DFT results

* a Si dangling bond (backed by three O) near the interface of SiO2 on the polar faces of 4H-SiC, 4.6 Å into the amorphous SiO2 from interface 1, the Si face, (0001), of 4H-SiC against SiO2, total charge 0, reaction: Si-Cl + H2O → Si-OH + HCl: r²SCAN + transition-state theory with a kT/h prefactor (remark: one path at one site in one model; an end point may not be fully relaxed; a higher saddle may be missing; not checked against measurements) log10 kf (kf in s⁻¹, ZPE-corrected) at 125 °C -3.9, log10 kf (kf in s⁻¹, ZPE-corrected) at 400 °C 3.2